Crystal & System & Theory & Remark & Result \\
\hline
gas-phase ligand exchange between Al(CH$_3$)$_3$ and AlI$_3$ to form Al(CH$_3$)$_2$I and Al(CH$_3$)I$_2$ & - & ωB97M-V//ωB97X-D3(BJ) & not checked against measurements & reaction enthalpy ΔH$_r$ (298 K) -31.2 kJ/mol; reaction free energy ΔG at 100 °C and 1 bar -41.7 kJ/mol; reaction free energy ΔG at 200 °C and 1 bar -44.7 kJ/mol; reaction free energy ΔG at 300 °C and 1 bar -47.7 kJ/mol; reaction free energy ΔG at 400 °C and 1 bar -50.8 kJ/mol \\
gas-phase reaction ZnMe(O2CH) → ZnHMe + CO2 & - & r2SCAN-D4//PBE0-D3(BJ) & not checked against measurements & ΔrH(298 K) 69.1 kJ/mol \\
gas-phase reaction Hf(CH3)2Cp2 + Si(OH)(NH2)3 → Hf(OSi(NH2)3)(CH3)2Cp + CpH & second reactant: a molecular model of a silanol on nitride; surface modeled: silicon nitride & PW6B95-D3(BJ)//ωB97X-D3(BJ) & not checked against measurements & reaction enthalpy ΔH$_r$ (298 K) 3.1 kJ/mol \\
gas-phase reaction N2 → 2 N & - & optB88-vdW//PBE0-D3(BJ) & not checked against measurements & heat of reaction, ΔH, at 298 K 972.4 kJ/mol \\
gas-phase reaction SiCl3(CH2CH2CH3) + B(OH)(OSiH3)2 → SiCl2(CH2CH2CH3)(OB(OSiH3)2) + HCl & second reactant: a molecular model of boron's hydroxyl; surface modeled: silica & ωB97M-V//ωB97X-D3(BJ) & not checked against measurements & reaction enthalpy ΔH$_r$ (298 K) -19.4 kJ/mol; reaction free energy ΔG at 100 °C and 1 bar -4.3 kJ/mol; reaction free energy ΔG at 200 °C and 1 bar 0.6 kJ/mol; reaction free energy ΔG at 300 °C and 1 bar 5.6 kJ/mol; reaction free energy ΔG at 400 °C and 1 bar 10.7 kJ/mol \\
gas-phase reaction Al(Me-amd)(C2H5)2 → Al(Me-amd)(C2H5)(CH2) + CH3 & Me-amd: N,N'-dimethylacetamidinate & RPBE//PBE0-D3(BJ) & not checked against measurements & heat of reaction, ΔH, at 298 K 311.8 kJ/mol \\
gas-phase reaction CH2CHCHCO → CH2CHCH + CO & - & r2SCAN-D4//PBE0-D3(BJ) & not checked against measurements; a species has a lower, rearranged form & heat of reaction, ΔH, at 298 K 278.5 kJ/mol \\
gas-phase reaction HfI4 + Si(NH2)3 → HfI3 + SiI(NH2)3 & second reactant: a molecular model of a K centre, which is a threefold Si with an unpaired electron; surface modeled: silicon nitride & ωB97M-V//ωB97X-D3(BJ) & not checked against measurements; the pair has a much lower bound form, so the molecule may stay on the site instead; strong spin-orbit coupling is left out & reaction enthalpy ΔH$_r$ (298 K) -9.8 kJ/mol; reaction free energy ΔG at 100 °C and 1 bar -14.8 kJ/mol; reaction free energy ΔG at 200 °C and 1 bar -16.9 kJ/mol; reaction free energy ΔG at 300 °C and 1 bar -19.2 kJ/mol; reaction free energy ΔG at 400 °C and 1 bar -21.5 kJ/mol \\